Simulation summary

When Cu2PdTi3 [P4/mmm] is calculated with HSE06 hybrid DFT, the density of states within about 0.2 eV of the Fermi level is 0.912 states/eV per atom.
When CNNbW [I4_1md] is calculated with HSE06 hybrid DFT, the density of states within about 0.2 eV of the Fermi level is 0.373 states/eV per atom.
We ran SOGGA11 on HfTa2W3 [Cmmm] and found that its density of states within about 0.2 eV of the Fermi level is 0.972 states/eV per atom.
We ran r2SCAN+D3(BJ)-ATM on ScZrZn [P4/nmm] (on the lattice of ScZrAl) and found that its density of states within about 0.2 eV of the Fermi level is 1.060 states/eV per atom.
When Au2CaGaMg [I-4m2] is calculated with HSEsol, the density of states within about 0.2 eV of the Fermi level is 0.432 states/eV per atom.
When merenskyite (PdTe2) (uniaxial [0001] strain of -2.25%, laterally clamped) is calculated with DFT-LDA, the density of states within about 0.2 eV of the Fermi level is 0.474 states/eV per atom, the mean Fermi velocity is 6.925 10⁵ m/s, the energy relative to the unstrained cell is 3.345 meV/atom and the uniaxial stress, positive in tension is -2.106 GPa.
We ran DFT (PBEsol) on face-centered cubic Pd (+1.6% isotropic strain within the (110) plane) and found that its density of states within about 0.2 eV of the Fermi level is 2.226 states/eV per atom, its mean Fermi velocity is 2.954 10⁵ m/s, its Drude plasma energy (mean over directions) is 7.388 eV, its resistivity times mean free path, ρλ (mean over directions) is 4.164 10⁻¹⁶ Ω m², its energy relative to the unstrained cell is 6.251 meV/atom and its mean in-plane stress, positive in tension is 4.405 GPa. Measurements on unstrained Pd (Fm-3m) find a plasma energy of 5.67 eV (from infrared Drude fit, optical).
When BaLa [P-6m2] (on the lattice of BaSr) is calculated with DFT-LDA, the density of states within about 0.2 eV of the Fermi level is 2.116 states/eV per atom and the mean Fermi velocity is 1.923 10⁵ m/s.